DFT results

| Formula | Case | Theory | Remark | Result |
|---|---|---|---|---|
| TiCp(OMe)3 adsorbed on α-cristobalite SiO2(101) with 4.9 single silanols per nm² | molecular adsorption, coverage 0.61 nm⁻² | r2SCAN+rVV10 | this method missed its lab check | adsorption energy (negative if bound) -1.25 eV |
| acetylacetone (enol) adsorbed on β-Si3N4(0001) with 6.0 F and 6.0 NH per nm² | coverage 0.67 per nm², intact | ωB97M-V//r2SCAN+rVV10 | not checked against measurements | adsorption energy (negative if bound) -0.66 eV |
| RuCpEt(CO)2 adsorbed on TiN(111), with a full layer of O in the places of the next N | molecular adsorption, coverage 1.08 nm⁻² | rev-vdW-DF2 | not checked against measurements; an idealized termination | adsorption energy (negative if bound) -0.55 eV |
| 3-hexyne adsorbed on 4H-SiC(0001), with one OH on each top Si atom | molecular adsorption, coverage 1.02 nm⁻² | r2SCAN+rVV10 | not checked against measurements; an idealized termination | adsorption energy (negative if bound) -0.53 eV |
| pyridine adsorbed on a free monolayer of MoS2 | molecular adsorption, coverage 0.72 nm⁻² | RPA+rSE@PBEsol//r2SCAN+rVV10 | not checked against measurements | adsorption energy (negative if bound) -0.45 eV |
| adsorbed Si2H6 on a fluorinated α-Al2O3 (0001) surface carrying 15.3 bridging F atoms per nm² | molecular adsorption, coverage 0.73 nm⁻² | rev-vdW-DF2//r2SCAN+rVV10 | not checked against measurements | adsorption energy (negative if bound) -0.21 eV |
| Al/Rh-terminated RhAl(110) with adsorbed cyclo-CH2CH2CH2CHCH | - | optB88-vdW//rev-vdW-DF2 | the same calculation in rev-vdW-DF2 missed its lab check | adsorption energy E_ads (negative = bound) -1.14 eV; formation energy relative to CH4(g) and H2(g) 3.66 eV |
| H2 adsorbed on Mo(110) with a precoverage of 2.7 CH2CHCH2 nm⁻² | cell cross-section 1.12 nm^2 | r2SCAN+rVV10//rev-vdW-DF2 | the same calculation in rev-vdW-DF2 missed its lab check on clean surfaces | adsorption energy E_ads (negative = bound) -0.52 eV |
| InMe3 adsorbed on bare α-MoO3(010) | molecular adsorption, coverage 0.77 nm⁻² | HSE06-D3//r2SCAN+rVV10 | not checked against measurements; the gap nearly closes, so it's sensitive to the cell and method; at best metastable, as a reacted form is lower in r2SCAN+rVV10 | adsorption energy (negative if bound) -0.47 eV |
| CO on a single free h-BN sheet | molecular adsorption, coverage 0.74 nm⁻² | HSE06-D3//r2SCAN+rVV10 | not checked against measurements | adsorption energy (negative if bound) -0.13 eV |
| MgCp2 adsorbed on hydroxylated monoclinic HfO2(-111), with 2.3 terminal OH and 2.3 bridging OH per nm² | molecular adsorption, coverage 0.76 nm⁻² | ωB97M-V//r2SCAN+rVV10 | not checked against measurements; partly dissociated, with a bond stretched by over 18% | adsorption energy (negative if bound) -1.83 eV |
| Ni(CH2CHCH2)2 adsorbed on Ni-terminated δ-Ni2Si(100) (axes b < a < c) | - | RPBE//rev-vdW-DF2 | the same calculation in rev-vdW-DF2 missed its lab check | adsorption energy E_ads (negative = bound) -1.18 eV; ΔEf (vs. Ni(s), CH4(g), H2(g)) 6.58 eV |